First-principles data

formula; symmetry; case; method; work function [eV]
IrRu2NiGe2; P-4m2; (001) surface, 18.7 Å film; GGA-PBE; 4.56